Simulation summary

According to RPBE ΔSCF on r2SCAN+rVV10 geometries, a surface W atom (bonded to H and 10 W; level with the adsorbate-free surface's top heavy atom; one of 3 alike) beside reacted HF (split into F (on W) and H (on W)) on bare W(110) (coverage 0.88 per nm²) (remark: its lab check passed, but had no case like this; other products may be lower) has a core-level W 4f7/2 binding energy (from the Fermi level, calibrated to one measured line) of 31.21 eV and a core-level W 4f7/2 binding-energy shift (relative to the substrate's own line) of -0.18 eV. According to RPBE//rev-vdW-DF2, Ti(NH2)I3* → Ti(NH2)I2* + I* on N/Ti-terminated TiN(100) (remark: this method puts whole depositions too far uphill) has a reaction energy (each species adsorbed separately) of 0.37 eV. According to DD-RSH-CAM, an As_Ga center in ordered Ga0.125Al0.875N in #8 (ordered phase of the alloy) (remark: a further charge may be stable) has a highest stable charge of 2 e and a lowest stable charge of -2 e. According to DD-RSH-CAM, an Ag_Ta center in B-Ta2O5 (remark: not converged with the cell's size; less sure for a partly filled d or f shell; the carriers may be the host's own; a charge may not be stable) has a transition level above valence band (+4/+3) of 1.60 eV and a transition level below conduction band (+4/+3) of 4.06 eV. According to HSE06-D3(BJ)//r2SCAN+rVV10, the etch step (*C)3Si(OH) + HF(g) → (*C)3SiF + H2O(g) (HF replacing OH) on 4H-SiC(0001), with one OH on each top Si atom (0.98 nm² cell) (remark: r2SCAN+rVV10 missed its lab check on barriers; on the hexagonally stacked one of this polytype's two terraces) has an activation barrier (from the adsorbed state) of 1.68 eV, a transition-state energy (relative to the separated reactants) of 1.20 eV and a reverse barrier (from the adsorbed products) of 1.75 eV. According to CCSD(T)//ωB97X-D3(BJ), the gas-phase dissociative ionization e⁻ + n-C6H14 → CH3CH2CH2CH2CH2 + CH3⁺ + 2 e⁻ (parent molecule: hexane) has a thermochemical threshold energy at 0 K of 13.59 eV. At the transition-state theory on rev-vdW-DF2//r2SCAN+rVV10 (no better than guessing on published processes) level, the initial uptake of MoCl5 after the inhibitor benzaldehyde (100 Pa; a layer with a one-molecule gap in each cell wherever it stays) on bare W(110) versus amorphous Si3N4 with 4.3 NH2 and 4.3 NH per nm² (precursor at 10 Pa) (remark: this method missed its lab check on sticking probabilities; first steps on ideal surfaces, not a film's selectivity; one patch of a glass that a learned potential made; the slab has a lower form; this approach missed its lab check on selectivity; uptake on Si3N4 may be too high; uptake on W(110) may be too high) shows a log10 of the uptake rate on W(110) over that on Si3N4 (250 °C) of 0.0 and a log10 of the uptake rate on W(110) over that on Si3N4 (400 °C) of 0.5. At the transition-state theory on ωB97M-V//PBE0-D3(BJ) level, the gas-phase reaction GeH3(OiPr) → GeH4 + Me2CO (remark: not checked against measurements) shows a log10 of the high-pressure rate constant in s⁻¹ (200 °C) of -15.8, a log10 of the high-pressure rate constant in s⁻¹ (300 °C) of -10.8 and a log10 of the high-pressure rate constant in s⁻¹ (400 °C) of -7.3.